Computed values

## TaZrC2 (space group R-3m, No. 166), (10-10) facet, t_film = 5.6 Å
PET-OMat-S (machine-learned potential) results
specific surface energy: 3.22 J m-2

## anatase hafnium(IV) oxide, (100) facet, t_film = 4.0 Å
PBEsol results
conduction band minimum below the vacuum level: 2.88 eV
measured: HfO2 (phase not stated): electron affinity 2.5 eV

## Al6CuPt2 (space group P-3m1, No. 164), neutral Cu_i center, 36-atom simulation cell, with respect to the elemental phases
PET-OMAD-S (machine-learned potential) results
E_f: -0.40 eV

## ordered WS0.25Se1.75 (space group P3m1, No. 156), neutral Se_W center (site 1 of 4), 36-atom simulation cell, with respect to the elemental phases
PET-OMat-S+D3(BJ) (machine-learned potential) results
E_f: 4.63 eV

## MoW2Si6 (space group C222, No. 21), (001) facet, t_film = 6.6 Å
r2SCAN+D3(BJ) results
electron work function: 4.25 eV

## ordered In0.5Ga0.5P0.5Sb0.5 (space group P3m1, No. 156), (11-20) facet, t_film = 8.4 Å
LDA results
remark: doubtful: it includes the strain energy of another functional's geometry
specific surface energy: 0.39 J m-2

## matlockite-type barium hydride chloride
PBE results
formation energy from the elements: -1.61 eV atom⁻¹

## ordered VMo4Ge1.5Si1.5 (space group C2, No. 5), neutral Vac_Mo center (13-fold site), supercell of 32 atoms
r2SCAN+rVV10 results
electronic DOS in a window of about ±0.4 eV centered on the Fermi energy: 0.613 states/eV per atom

## In3AsP2 (space group P4mm, No. 99)
PET-OMat-S (machine-learned potential) results
bulk modulus: 50 GPa

## BaSr3Cu2O6 (space group C2)
PBE results
remark: doubtful: it includes the strain energy of another functional's geometry
formation energy from the elements: -2.02 eV atom⁻¹

## indium monoantimonide (InSb), (100)-oriented slab, t ≈ 14 Å, outermost Sb atoms replaced with As
PBEsol results
electronic DOS in a window of about ±0.2 eV centered on the Fermi energy: 0.435 states/eV per atom

## W3GeSi5 (space group Fmm2, No. 42), In_Si center (next to 3 Ge, 2 Si and 5 W), 1 in every 15 substituted
PBE results
remark: doubtful: it includes the strain energy of another functional's geometry
substitution energy E_sub: 2.29 eV

## Sn2Pb3S5 (space group C2/m, No. 12), Sb_S center (site 1 of 3), 1 in every 15 substituted
PET-OMat-S (machine-learned potential) results
substitution energy E_sub: 1.53 eV

## stishovite (silicon(IV) oxide), (001) facet, t_film = 8.1 Å
PBE results
conduction band minimum below the vacuum level: 4.34 eV
measured: SiO2 (amorphous): electron affinity 0.9 eV (300 K, approximate)

## L11 CuNi (space group R-3m, No. 166), Li_Ni center, Li doping level: 6.25%
PBEsol results
unit-cell parameter a: 2.475 Å
c lattice constant: 12.20 Å
doped-site bond distance d_avg, averaged over the 12 nearest neighbours: 2.493 Å
volume change per atom: 0.246 %

## ordered Mg2Sn0.5Si0.5O4 (space group F-43m, No. 216)
r2SCAN results
bulk modulus: 169 GPa

## Al4CuRu (space group P4/nmm, No. 129)
PBE results
unit-cell parameter a: 4.128 Å
c lattice constant: 11.66 Å

## MoSeTe (space group P-3m1, No. 164), two-dimensional crystal, 1-layer slab
LDA results
remark: doubtful
ionization potential: 4.98 eV

## Ni2FeO4 (space group Fd-3m, No. 227)
PBE results
remark: doubtful
cell volume per atom: 9.6 Å3/atom

## Ti5C2N3 (space group C2/m, No. 12), neutral V_N center (site 2 of 2), 30-atom simulation cell, with respect to the elemental phases
PET-OMat-S (machine-learned potential) results
E_f: 2.67 eV

## Al5Co (space group P2/m, No. 10)
PBEsol results
electronic DOS in a window of about ±0.4 eV centered on the Fermi energy: 0.412 states/eV per atom

## CuPt-ordered In0.5Al0.5P (space group R3m, No. 160), (11-20) facet, t_film = 4.0 Å
PET-OMat-S (machine-learned potential) results
specific surface energy: 0.56 J m-2

## SnCdPt2 (space group P-6m2, No. 187), (11-20) facet, t_film = 6.2 Å
LDA results
remark: doubtful
electronic DOS in a window of about ±0.2 eV centered on the Fermi energy: 0.390 states/eV per atom

## Cu4NaSb2 (space group R-3m, No. 166), (11-20) facet, t_film = 4.3 Å
r2SCAN results
remark: doubtful
electron work function: 4.21 eV

## Al3Li, (111)-oriented slab, t ≈ 12 Å, outermost Al atoms replaced with In
PBE+D3 results
electron work function: 3.80 eV

## CoAgCu2 (space group P-6m2)
EAM (force field) results
remark: without LO-TO splitting
top zone-centre optical mode: 264 cm-1

## rock-salt columbium carbide, (001) facet, t_film = 11.2 Å
PBE results
electron work function: 3.65 eV
measured: NbC (Fm-3m): work function 4.02 eV (298 K)

## AuGa, (001) film, about 13 Å thick
PBE results
electron work function: 4.27 eV

## Mg4LaSi3 (space group P4/mmm, No. 123)
PBE+D3(BJ) results
electronic DOS in a window of about ±0.4 eV centered on the Fermi energy: 0.287 states/eV per atom

## ordered W0.5Mo0.5N (space group P63/mmc, No. 194), Mn_W center, 1 in every 8 substituted
PBE results
electronic DOS in a window of about ±0.4 eV centered on the Fermi energy: 0.417 states/eV per atom
spin polarization ratio near the Fermi energy: 0.97 %
total spin moment ms of the cell: 2.63 μ_B
largest atomic spin magnetic moment: 2.841 μ_B

## r-boron nitride (space group R3m, No. 160), two-dimensional crystal, 2 layers thick
rev-vdW-DF2 results
remark: doubtful
ionization potential: 5.91 eV

## Al4Ni3 (space group R-3m, No. 166), Au_Ni center (next to 3 Al and 9 Ni), Au doping level: 8.33%
PBEsol results
electronic DOS in a window of about ±0.4 eV centered on the Fermi energy: 0.557 states/eV per atom